Task: estimate the hybrid DFT (HSE06) result for interstitial H in amorphous In-Zn oxide (In:Zn = 1:5) (Fermi level at the conduction band minimum, against ½H2) (remark: a learned potential made the glass; not checked against measurements).
Answer: std. dev. of formation energy over sites, q = +1 0.20 eV and SD over sites of the formation energy E_f in the -1 charge state (non-hydride configurations excluded at -1) 0.37 eV

Task: estimate the rev-vdW-DF2//r2SCAN+rVV10 result for the reaction N-H* + MoO2Cl2 → N-MoO2Cl* + HCl at a full inhibitor layer of benzoic acid (bound by PhCOOH + NH2* → C7H5O2* + NH3; 4.3 per nm²), less one molecule per cell, on amorphous Si3N4 film surface with NH2 and NH site densities of 4.3 and 4.3 nm⁻², respectively (1.16 nm² cell) (remark: not checked against measurements; an unconfirmed saddle; its edge-sharing tetrahedra may be unusually reactive; one patch of a glass that a learned potential made; the slab has a lower form).
Answer: ΔE‡ relative to the separated reactants 0.67 eV and activation energy from the adsorbed state 1.19 eV

Task: estimate the PBE0-D3(BJ)//ωB97X-D3(BJ) result for the gas-phase dissociation Co(CO)2(NO)(CNMe) → Co(CO)(NO)(CNMe) + CO (CNMe: methyl isocyanide) (remark: not checked against measurements).
Answer: energy required to break the bond at T = 0 K 1.41 eV

Task: estimate the RPBE on rev-vdW-DF2 geometries result for one V atom on free-standing pristine monolayer 1H-TaS2 (remark: the same calculation in r2SCAN+rVV10 missed its lab check).
Answer: E_sheet + E_free atom − E_sheet+atom at the most stable site 4.63 eV and penetration transition-state energy vs. free atom -1.65 eV

Q: What does RPBE-D3//r2SCAN+rVV10 give for SiPh(OMe)3 adsorbed on dried amorphous SiO2, with strained, exposed Si and 1.4 free OH per nm² (coverage 0.69 per nm², reacted: split into SiC8H11O2 (on O) and CH3O (on Si), 1 Si-O bond opened) (remark: the same calculation in r2SCAN+rVV10 missed its lab check; one small patch, and a learned potential made the glass; the surface is metastable, as it has a lower form; other products may be lower)?
A: The reactive adsorption energy relative to the gas-phase molecule (negative = exothermic) is -1.83 eV.

Task: estimate the HSE06 ΔSCF on r2SCAN+rVV10 geometries result for a C atom (bonded to H and 2 C; one of 2 alike) of gaseous bis(hexafluoroacetylacetonato)palladium (Pd(hfac)2) (isolated molecule) (remark: its lab check passed, but lacked some of these elements).
Answer: C 1s BE (vs. E_vac, one-point calibration to experiment) 291.36 eV and C 1s CLS relative to C coordinated to 4 H in an isolated CH4 molecule 0.52 eV

Q: What does HSE06 ΔSCF on r2SCAN+rVV10 geometries give for a C atom (bonded to 3 H and C; one of 2 alike) of intact adsorbed ZnEt2 on hydroxyl-terminated α-Al2O3(0001) at a bridging OH coverage of 15.3 nm⁻² (coverage 0.73 per nm²) (remark: its lab check passed, but had no case like this)?
A: The C 1s XPS peak position on a binding-energy scale zeroed at the adsorbate-free surface's vacuum level and calibrated with one measured line is 288.90 eV.

Task: estimate the r2SCAN on r2SCAN+rVV10 geometries result for the reaction Si-F + HBr → Si-Br + HF of one molecule with one Si-F bond in fluorosilicate glass (SiOF) with 7% F (modelled as Si36F8O68) (at one 1.58 Å bond picked for a low transition state, with the attacked Si bonded to 1 F and 3 O, and the leaving F to 1 Si) (remark: the same calculation in r2SCAN+rVV10 missed its lab check on reaction energies; the glass is a bond-switching model).
Answer: net reaction energy (zero at infinitely separated molecule and glass, byproduct evolved as free gas, exothermic negative) 0.66 eV

Q: What does harmonic transition-state theory on r2SCAN+rVV10//rev-vdW-DF2 give for EtCpH* → EtCp* + H* on the Ru(0001) surface (EtCpH: 1-ethylcyclopentadiene) (remark: the same calculation in rev-vdW-DF2 missed its lab check on barriers)?
A: The log10 of the rate constant of the forward reaction in s⁻¹ at 200 °C is 11.4, the log10 of the rate constant of the forward reaction in s⁻¹ at 300 °C is 11.8, the log10 of the rate constant of the forward reaction in s⁻¹ at 400 °C is 12.2, the common logarithm of the rate constant of the back reaction in s⁻¹ per site, at 300 °C and unit coverages is 3.4 and the log10 of the reactive uptake coefficient per gas-surface collision at T = 300 °C is 0.0.

Task: estimate the DD-RSH-CAM result for As at an interstitial site in β-moly disilicide (space group P6_222, no. 180) (remark: a further charge may be stable; a lower state may be missing; this method missed its lab check).
Answer: upper limit of the stable charge-state range 0.00 e and lowest stable defect charge state -1 e

Task: estimate the LAK result for InAu2Y2 (space group P4/mbm, no. 127) (r2SCAN structure).
Answer: Fermi velocity averaged over the Fermi surface 5.31 ×10⁵ m/s

Task: estimate the hybrid DFT (HSE06) result for Si on the Zr site complexed with a missing O atom in monoclinic zirconium(IV) oxide (space group P2_1/c, no. 14) (in its lowest form at each charge) (remark: the supercell may bias an open shell's anisotropy; not checked against measurements).
Answer: formation enthalpy change ΔHf of the defect (q = -1, EF = E_VBM) at -1.5% hydrostatic volumetric strain 60 meV, formation enthalpy change ΔHf of the defect (q = -1, EF = E_VBM) at +1.5% hydrostatic volumetric strain -44 meV, strain-induced shift in formation energy under -2% in-plane biaxial strain on (001), q = -1, EF = E_VBM 77 meV, strain-induced shift in formation energy under +2% in-plane biaxial strain on (001), q = -1, EF = E_VBM -162 meV, formation energy change ΔE_form at the VBM for defect charge -1 (uniaxial stress ∥ [100], -1% strain) 78 meV and formation energy change ΔE_form at the VBM for defect charge -1 (uniaxial stress ∥ [100], +1% strain) -80 meV

Task: estimate the HSE06 on r2SCAN geometries result for bulk ZnO (P63mc) in which indium occupies 2.78% of the zinc positions (impurity density 1.2×10²¹ cm⁻³) (periodic array of neutral dopants, at the undoped r2SCAN lattice, no spin-orbit coupling) (remark: not checked against measurements).
Answer: electron–dopant scattering potential (rms matrix element × cell volume) for states 0.60 Å⁻¹ apart and 1.05 eV from the band edge 130 eV Å³

Task: estimate the hybrid DFT (HSE06) result for polar orthorhombic (Pca21) Hf0.25Zr0.75O2 with uncompensated vacancies on 4.69% of the O sites (stress-free, one quasi-random Zr24Hf8O61 cell, single domain, axis 1 the long one and 3 along the polarization as counted from fluorite) (remark: not checked against measurements).
Answer: d33 -3.7 pm/V, d31 -2.8 pm/V, d32 -2.0 pm/V, d15 -3.0 pm/V, d24 6.7 pm/V and effective d33,f of a film clamped by its substrate, along c -5.18 pm/V

Q: What does PBEsol with a finer k-mesh on r2SCAN+rVV10 geometries give for an orthorhombic (Pca2_1) Hf0.5Zr0.5O2(001) ferroelectric capacitor with Mo(110) electrodes at zero bias (8 cation planes thick, ordered alloy, bcc Mo strained to fit the film, abrupt single-domain model, polarization counted from cubic fluorite, with 1/2 O removed and 1/2 F added for each outermost cation at its top interface, at the top electrode) (remark: the same calculation in r2SCAN+rVV10 missed its lab check; includes any change in the interface's bonding)?
A: The electron barrier change ΔΦn upon polarization switching (away from the electrode minus toward it) is 0.03 eV.

Task: estimate the HISS result for Si on the Ga site complexed with a missing N atom in wurtzite gallium mononitride (net spin 1 μB at charge +3 and 0 μB at charge +2, in a metastable form at charge +2) (remark: one charge is never the lowest (negative U); the pair isn't bound at some charges).
Answer: generalized coordinate change ΔQ, charge states +3/+2 3.72 amu^½ Å and largest shift in atomic position between the relaxed +3 and +2 charge states 0.24 angstrom

Q: What does RPBE ΔSCF on r2SCAN+rVV10 geometries give for a Cl atom (bonded to 3 Mo of the surface; one of 2 alike) of the adsorbed product of the step TiCl3* → TiCl2* + Cl* (earlier: TiCl4 dissociates at its bond to Cl) on clean Mo(110) (coverage 0.89 per nm²) (remark: its lab check passed, but had no case like this; the product may have lower forms)?
A: The Cl 2p3/2 XPS peak position on a Fermi-referenced binding-energy scale calibrated with one measured line is 199.39 eV.

Q: What does rev-vdW-DF2 on r2SCAN+rVV10 geometries give for single Cr atom on freestanding 1H-MoS2 monolayer with two adjacent S column vacancies (four S atoms missing) (remark: the same calculation in r2SCAN+rVV10 missed its lab check)?
A: The E_sheet + E_free atom − E_sheet+atom at the most stable site is 3.05 eV, the penetration transition-state energy vs. free atom is -1.57 eV, the most favorable site energy, adatom on the perfect sheet as reference is -1.67 eV and the transition-state energy for passing through the sheet, relative to an adatom on the pristine sheet is -0.19 eV.

Task: estimate the DFT (r2SCAN) result for Sn on Ga's site next to a vacancy of O in InGaZnO4 (space group P2/m) (with its cations ordered, on the O site with 2 Ga + 2 Zn neighbours at a mean 1.99 Å, net spin 1 μB at charge +2 and 0 μB at charge +1) (remark: one charge is never the lowest (negative U); the pair isn't bound at some charges; from an extrapolated curve; such barriers missed their lab check, and real ones can be far lower).
Answer: non-radiative electron-capture barrier by Marcus theory, starting from charge state +2 0.19 eV and nonradiative hole capture barrier in the Marcus approximation, charge state +1 before capture 0.15 eV

Q: What does DFT (r2SCAN) give for an In atom (bonded to 5 O; 3.81 Å from the defect) at interstitial H (charge -1; as H on metal; nearest metals In at 1.9 Å, In at 2.0 Å, Ga at 3.2 Å, Ga at 3.3 Å and In at 3.3 Å) in amorphous In-Ga-Zn oxide (In:Ga:Zn = 2:1:1) (remark: such values missed their lab check, which had only other elements; a learned potential made the glass; usually not the lowest form at this charge)?
A: The C_Q(¹¹⁵In) is 205 MHz and the η (EFG) is 0.37.

Q: What does RPBE on rescaled r2SCAN geometries give for the V_Si–H complex in titanium disilicide (TiSi2) (space group Fddd, no. 70) (H next to 1 Si and 2 Ti) (remark: not checked against measurements)?
A: The interstitial H–vacancy binding energy without zero-point correction (positive = attractive) is 0.72 eV and the Eb(H–vacancy) for interstitial H (positive = bound, incl. r²SCAN ZPE) is 0.75 eV.

Q: What does B2GP-PLYP-D3(BJ)//ωB97X-D3(BJ) give for gaseous Ti(vinyl)4 (name: tetravinyltitanium) (remark: not checked against measurements)?
A: The adiabatic ionisation potential (AIP) for forming the rearranged cation is 5.21 eV, the electron affinity at the fixed neutral geometry is 0.39 eV, the adiabatic electron affinity is 1.03 eV and the vertical detachment energy (VDE) of the anion is 1.38 eV.

Task: estimate the DFT (r2SCAN) result for polar orthorhombic (Pca21) ZrO2 with Y on 6.25% of the cation sites and compensating vacancies on 1.56% of the O sites (stress-free, one quasi-random Zr30Y2O63 cell, uniform polarization reversal through the tetragonal structure).
Answer: Ps along c (ΔP/2) 46.2 μC/cm²

Q: What does RPBE ΔSCF on r2SCAN+rVV10 geometries give for a surface Ru atom (bonded to H, 6 Al and 4 Ru; 0.1 Å above the adsorbate-free surface's top heavy atom) beside intact adsorbed SiH3(NEt2) on bare RuAl(110) surface (coverage 1.00 per nm²) (remark: its lab check passed, but had no case like this; its calibration, in a metal, may not carry over; at best metastable, as a reacted form is lower)?
A: The Ru 3d5/2 XPS peak position on a Fermi-referenced binding-energy scale calibrated with one measured line is 278.67 eV.